1. tetragonal Li4Rh2AlGa (P-4m2): LAK calculated band gap 0.00 eV
2. orthorhombic Pb2TiSnO6 (Pmm2): DFT-r2SCAN calculated band gap 2.71 eV
3. orthorhombic HfMoGe (Pnma), (100) surface plane, film thickness 10.4 Å: DFT-HSE06 calculated band gap 0.00 eV
4. hexagonal La2LuScO6 (P-6m2), (11-20) surface plane, film thickness 7.5 Å: DFT-HSE06 calculated band gap 4.13 eV
5. Ca4MgTe5 (R-3m), (11-20) surface, 4.4 Å film: DFT-HSE06 calculated band gap 2.86 eV
6. SrAu2AgAl2 (P-3m1): HSE12s calculated band gap 0.00 eV
7. orthorhombic SrCoRh4P2 (Immm): DFT-PBEsol calculated band gap 0.00 eV
8. trigonal CoAu2AgIn (P3m1): HISS calculated band gap 0.00 eV